orthorhombic Ca₂Si(102) surface | DFT (r2SCAN) | E_surf: 0.84 J/m^2
CrB-type YbSi(010) surface | r2SCAN+rVV10 | E_surf: 0.96 J/m^2
Th₂Ge₂As(001) surface (No. 139) | r2SCAN+rVV10 | E_surf: 0.95 J/m^2
AcOF(0001) surface (No. 166) | r2SCAN+rVV10 | E_surf: 0.53 J/m^2
Cs₂PdBr₄(100) surface (No. 123) | r2SCAN+rVV10 | E_surf: 0.20 J/m^2
La₂Rh₃Ga(011̄2) surface (No. 166) | r2SCAN+rVV10 | E_surf: 1.48 J/m^2
Cu₂ZrGa(311) surface (No. 225) | DFT-PBE | E_surf: 1.52 J/m^2
Hf₂Hg(103) surface (No. 139) | r2SCAN+rVV10 | E_surf: 1.91 J/m^2
PtGe₂(101) surface (No. 58) | r2SCAN+rVV10 | E_surf: 1.20 J/m^2
Ba₅NiPd₃Cu(010) surface (No. 36), no spin | DFT (r2SCAN) | E_surf: 0.27 J/m^2
LiPtInSn(311) surface (No. 216), another cut | r2SCAN+rVV10 | E_surf: 0.55 J/m^2
KNi2As2 (I4/mmm), (103) surface, no spin | DFT-PBE (remark: perhaps lowered by a distortion) | E_surf: 0.45 J/m^2